Simulation summary

MgS2C2O6F6 (#148) by r2SCAN+D3(BJ) => electron effective mass 0.99 m₀
ordered Mg0.5Zn0.25Cd0.25S0.25Se0.75 (#8) by DFT-PBEsol => electron effective mass 0.14 m₀
ordered Mg1.5Hg0.5OS (#5) by DFT-HSE06 => electron effective mass 0.26 m₀
MgCdZnTe3 (Cm) by DFT-PBEsol => electron effective mass 0.11 m₀
NaBa2O6At (#225) by DFT-r2SCAN => electron effective mass 0.48 m₀
Bi2STeI2 (Pm) by HISS+SOC => electron effective mass 0.26 m₀
Ta2NbVO10 (#115) by TPSS (remark: doubtful) => electron effective mass 0.70 m₀
InSnI3 (#148) by DFT-r2SCAN (remark: doubtful) => electron effective mass 0.57 m₀
K2PbW2O8 (#166) by GAM => electron effective mass 1.73 m₀
Sr2CdGe2OS6 (#113) by DFT (LDA) => electron effective mass 0.24 m₀
AlGa3Sb2As2 (Amm2) by mTASK => electron effective mass 0.08 m₀
ScInS3 (#36), 2D sheet, 2 ML by r2SCAN+rVV10 (remark: doubtful) => electron effective mass 0.80 m₀